Computed values

monoclinic intermetallic Fe<sub>6</sub>CoPtNi<sub>4</sub> (Cm), Ni<sub>Fe</sub><sup>×</sup> (site 2 of 6), relative to the pure elements, supercell of 36 atoms; MACE-MPA-0 (machine-learned potential); E<sub>f</sub> -0.09 eV
rhombohedral hafnium zirconium vanadium nitride (HfZr<sub>2</sub>V<sub>2</sub>N<sub>5</sub>) (R-3m), Hf<sub>Zr</sub><sup>×</sup>, relative to the pure elements, supercell of 40 atoms; DFT (r2SCAN) (remark: doubtful: the cells may be in different spin or electronic states, so their differences needn't come from the stated change); E<sub>f</sub> -1.88 eV